{"formula": "(NF3)(CF4)", "sg": "P21/c", "xc": "BSE on r²SCAN", "N K-edge XLD [Mb]": 12.91, "BSE core-exciton binding energy of the first N K-edge peak [eV]": 9.7}